HSE06 ΔSCF run on coherently strained Al0.25Ga0.75N on GaN(0001), Al atom (bonded to 4 N at 1.89 to 1.91 Å; 3.9 Å from the defect's centre; 1.6 Å into the Al0.25Ga0.75N from the interface at the Ga face (0001) of GaN) at interstitial H (charge +1; 0.2 Å into the Al0.25Ga0.75N from the interface at the Ga face (0001) of GaN) in a stack (remark: atoms' shifts narrowly missed their lab check; one small model of the interface; the alloy is an ordered stand-in; the frozen core made Al's shifts 12% off in test molecules) finished: Al 2p core-level shift relative to the same atom in the defect-free structure = 0.27 eV
HISS + one-dimensional multiphonon theory with HSE06 coupling run on ZnGaInO4 [No. 10], defect pair of a Zn-on-Ga antisite defect and a N dopant on an O site (ZnGa–NO), cation-ordered structure, O site coordinated by 2 Ga + 2 Zn, average distance 1.99 Å, total magnetic moment 2 μB for q = 0 and 1 μB for q = -1, metastable configuration for q = -1 (remark: one charge is never the lowest (negative U); the pair isn't bound at some charges; other routes probably dominate; such values missed their lab check badly, and real capture can be far faster) finished: direct multiphonon-emission cross section for valence-band hole capture at room temperature, q = -1 = 8e-16 cm²
LAK on r2SCAN geometries run on amorphous Ga-Zn oxide (Ga:Zn = 5:1), O atom (bonded to 2 Ga and 1 Zn; 3.53 Å from the defect) at an O vacancy (charge 0; the missing O was bonded to 3 Ga; nearest metals Ga at 1.2 Å, Ga at 1.7 Å, Ga at 2.6 Å, Ga at 3.1 Å and Ga at 3.1 Å) (remark: such values missed their lab check; a learned potential made the glass; includes a lasting rearrangement of the glass) finished: electric quadrupole coupling constant C_Q of the O-17 nucleus = 5.04 MHz
HSE06 run on interstitial H near the interface of amorphous La2O3 on amorphous SiO2, 5.5 Å into the amorphous La2O3 from interface 1, bonded to 1 La + 1 O at charge +2, bonded to 4 La at charge -1, Fermi level at the VBM of amorphous La2O3, against H2 molecules (remark: one site in one model; includes a wider rearrangement of the stack; not converged with the cell's size; its depth differs with its charge; not checked against measurements) finished: defect formation energy in charge state +1 = -3.36 eV
B3LYP-D4/C-PCM with no outer waters run on [Rh(C3H4N2)(H2O)5]³⁺ in aqueous solution, octahedral, singlet, ligand bound by 1 ring N, protonated at ring N; ligand, in any protonation state: imidazole finished: O–H bond length of the H with the most positive partial charge = 0.976 angstrom, zero-point vibrational energy = 539.0 kJ/mol, rhodium coordination number (CN) = 6
r2SCAN run on a-InZnO (In:Zn = 5:1), In atom (bonded to 5 O; to 6 O without the defect; 3.20 Å from the defect) at interstitial H (charge -1; as a hydroxyl; nearest metals Zn at 2.4 Å, In at 2.6 Å, In at 2.9 Å, In at 3.0 Å and In at 3.0 Å) (remark: not checked against measurements; a learned potential made the glass; the structure isn't a minimum in HSE06; it may ionize in a larger cell; metals trap two of the electrons, and in HSE06 such forms are almost never as stable as charge +1; includes a lasting rearrangement of the glass; without the cell's charged background, about 0.2 eV higher per unit of positive charge; with the core hole its sign may differ) finished: initial-state In 1s core-level shift (CLS) from the mean In binding energy in the defect-free film = -0.50 eV, initial-state In 1s core-level binding energy shift relative to the same atom in the defect-free structure = -0.11 eV
r2SCAN molecular dynamics run on initially bare cubic TaN(100), then modified (added Cl: 10.4 per nm²), recoil ejection of Cl from the surface, Cl recoil perpendicular to and away from the surface, outermost site, 1 Cl–Ta surface bond, cell area 0.77 nm², 0 K (remark: not checked against measurements; may be off, as the trajectory didn't conserve energy well; the fragment may still share charge with the slab where its flight was stopped; r2SCAN probably overstates the slab's magnetism; from the kinematics of one elastic head-on hit from behind, so not a sputtering threshold) finished: minimum He ion energy needed to transfer the threshold recoil energy = 14.0 eV, minimum Ne ion energy needed to transfer the threshold recoil energy = 5.52 eV, minimum Ar ion energy needed to transfer the threshold recoil energy = 5.13 eV, minimum Kr ion energy needed to transfer the threshold recoil energy = 6.11 eV, minimum Xe ion energy needed to transfer the threshold recoil energy = 7.63 eV, knock-on threshold (incident electron energy) = 76.8 keV
binary-encounter-Bethe (BEB) theory on G0W0 levels//ωB97X-D3(BJ) run on gaseous CuF(NH2), name: amidofluorocopper (remark: not checked against measurements) finished: Maxwellian electron-impact ionization rate coefficient at Te = 2 eV = 9.4e-17 m³/s, Maxwellian electron-impact ionization rate coefficient at Te = 3 eV = 9.2e-16 m³/s, Maxwellian electron-impact ionization rate coefficient at Te = 5 eV = 6.8e-15 m³/s, Maxwellian electron-impact ionization rate coefficient at Te = 10 eV = 3.9e-14 m³/s
ωB97M-V/C-PCM//B3LYP-D4 run on the aqueous cleavage of the Ge-N bond of GeF3-NH2 (a cluster model of the oxidised surface of a nitride of Ge) by HCl, 3 further explicit waters, etchant at 1 mol/L, its parts already together, associative path (remark: this method missed its lab check; no saddle was found, so a constrained structure stands in for it) finished: free energy of the Ge–Cl bond-forming transition state TS1 relative to the isolated reactants at 25 °C = 33.4 kJ/mol
RPBE//rev-vdW-DF2 run on F adatom layer on the (100) face of iridium, surface cell area 1.19 nm² finished: average formation energy per adsorbed species at 15.9 per square nanometre, relative to F2 in the gas phase = -1.87 eV, average formation energy per adsorbed species at 18.5 per square nanometre, relative to F2 in the gas phase = -1.57 eV, average formation energy per adsorbed species at 21.0 per square nanometre, relative to F2 in the gas phase = -1.24 eV
HSE06 on r2SCAN geometries run on amorphous In-Ga-Zn oxide (In:Ga:Zn = 1:2:1), O atom (bonded to 1 Ga and 2 Zn; 2.76 Å from the defect) at an O vacancy holding one H (charge -1; as H on metal; the missing O was bonded to 1 In, 1 Ga and 1 Zn; nearest metals Zn at 1.7 Å, Ga at 1.9 Å, In at 2.6 Å, Ga at 3.0 Å and Ga at 3.4 Å) (remark: such values missed their lab check; a learned potential made the glass; it may ionize in a larger cell; metals trap two of the electrons, and in HSE06 such forms are almost never as stable as charge +1) finished: electric quadrupole coupling constant C_Q of the O-17 nucleus = 5.57 MHz
CCSD(T) with measured sublimation enthalpies run on the reaction WF6(g) + 3 H2O(g) → W(s) + 3/2 O2(g) + 6 HF(g) finished: ΔH_298K for the reaction = 9.31 eV
r2SCAN ΔSCF on r2SCAN+rVV10 geometries run on bare Co(0001), F atom (bonded to Hf, and to Co of the surface; one of 2 alike) of intact adsorbed HfF4, coverage 1.19 per nm² (remark: not checked against measurements) finished: F 1s binding energy shift relative to F bonded to Hf in gas-phase HfF4 (work function of the adsorbate-free surface added) = -3.50 eV, F 1s BE shift, initial-state part (adsorbate-free surface WF added, reference: F bonded to Hf in gas-phase HfF4) = -0.45 eV, electronic relaxation part of the work-function-corrected fluorine 1s XPS shift vs. F attached to Hf in HfF4 vapour (Φ of the adsorbate-free surface added) = -3.05 eV
r2SCAN run on beta-Ga2O3, defect pair of a Zn dopant on a Ga site and a S dopant on an O site (ZnGa–SO), charge +1, O position with CN 3 and d(O–Ga) = 1.84–1.94 Å, plus Ga position with CN 6 and d(Ga–O) = 1.94–2.07 Å (remark: such values missed their lab check) finished: O 1s initial-state CLS (binding-energy scale, perfect-crystal reference) of one atom at a distance of 2.2 Å from the defect centre = -0.09 eV, O 1s initial-state CLS (binding-energy scale, perfect-crystal reference) of one atom at a distance of 2.3 Å from the defect centre = 0.27 eV, O 1s initial-state CLS (binding-energy scale, perfect-crystal reference) of one atom at a distance of 2.4 Å from the defect centre = -0.14 eV, O 1s initial-state CLS (binding-energy scale, perfect-crystal reference) of one atom at a distance of 2.5 Å from the defect centre = 0.06 eV, O 1s initial-state CLS (binding-energy scale, perfect-crystal reference) of one atom at a distance of 2.9 Å from the defect centre = 2.41 eV, O 1s binding energy shift from the defect-free crystal in the initial-state approximation, for one atom 3.1 Å from the defect centre (lower value of 2 site types at this distance) = 0.20 eV
RPBE run on isolated Rh atom adsorbed at the B-type ledge of Pt(111) (triangular microfacet geometry) (remark: the same calculation in r2SCAN+rVV10 missed its lab check on barriers; functionals disagree on its spin) finished: Ed on the upper terrace (hop mechanism) = 0.239 eV, edge-diffusion activation barrier at the lower step edge (hop mechanism) = 0.419 eV, Ea for step descent by hopping (initial state at the upper step edge) = 0.616 eV, EES (hopping), descent saddle relative to terrace saddle = 0.211 eV, downhill exchange barrier at the step, from the upper edge = 0.566 eV, ES barrier for descent by exchange, E_saddle(step) − E_saddle(terrace) = 0.161 eV
ωB97M-V//ωB97X-D3(BJ) run on gas-phase reaction between Ti(N(CH3)2)4 and SiH2Cl2 that forms TiH(N(CH3)2)3 and SiHCl2N(CH3)2 (remark: not checked against measurements) finished: enthalpy of the singlet transition state for step 2 of 2 relative to the separated reactants at 298 K = 15.4 kJ/mol